DFT results

When zirconium oxydifluoride (Pca2₁, no. 29) is calculated with r2SCAN and r2SCAN+rVV10, the ε_inf is 3.19, the ε_ion is 9.70, the refractive index (RI) is 1.79, the refractive index anisotropy (Δn) is 0.229, the below-bandgap Fresnel reflectance is 0.079 and the electronic polarizability is 4.93 Å³ per formula unit.